Computed values

[MS-PBEl] AlCuCa in I4/mmm, #139: density of states within about 0.4 eV of the Fermi level = 0.350 states/eV per atom
[LAK] V5B2C in I4/mcm, #140, neutral B interstitial (B_i), 32-atom cell: density of states within about 0.4 eV of the Fermi level = 0.347 states/eV per atom
[r²SCAN] TaCa3O6 in R-3, #148, neutral Ca antisite on the Ta site (Ca_Ta) (site 2 of 2), 40-atom cell: density of states within about 0.4 eV of the Fermi level = 1.024 states/eV per atom
[rev-vdW-DF2] PdBaP in P-6m2, #187, neutral missing Ba atom (v_Ba), 24-atom cell (remark: doubtful): density of states within about 0.4 eV of the Fermi level = 0.705 states/eV per atom
[HSE06] AuPtSr2N in P4/mmm, #123, neutral missing N atom (v_N), 30-atom cell: density of states within about 0.4 eV of the Fermi level = 0.335 states/eV per atom
[LDA] face-centered cubic iridium: density of states within about 0.4 eV of the Fermi level = 0.901 states/eV per atom
[r²SCAN] Ti2TaSr3O9 in P-3m1, #164, neutral missing O atom (v_O) (next to 2 Ti), 30-atom cell: density of states within about 0.4 eV of the Fermi level = 0.289 states/eV per atom
[r²SCAN] AlB2-type titanium diboride in P6/mmm, #191, Cl substitutional on B (Cl_B), 1 in 16: density of states within about 0.4 eV of the Fermi level = 0.339 states/eV per atom
[PBEsol] MgLaSi2 in I41/amd: density of states within about 0.4 eV of the Fermi level = 0.278 states/eV per atom
[r²SCAN] Al2Ni3Ta in P4/mmm, #123: density of states within about 0.4 eV of the Fermi level = 0.639 states/eV per atom
[PBEsol] purple gold (AuAl2), Ta substitutional on Al (Ta_Al), 1 in 32 (remark: doubtful): density of states within about 0.4 eV of the Fermi level = 0.339 states/eV per atom
[PBEsol] SnNi9Cr2 in P4/mmm, #123: density of states within about 0.4 eV of the Fermi level = 1.109 states/eV per atom, spin polarisation near the Fermi level = 50.69 %, largest spin moment on one atom = 1.867 μB